1. bare Si(100), with buckled dimers (p(2×2)), recoil ejection of Si from the surface, kick along the outward normal to the Si atom, which has 4 Si-Si bonds to the surface and lies 1.46 Å below the highest atom, 1.18 nm² cell at 0 K: PBEsol on r2SCAN geometries (remark: the same calculation in r2SCAN missed its lab check on differences between elements' cohesive energies) ΔE for removal of neutral Si to infinity (all atoms frozen) 8.19 eV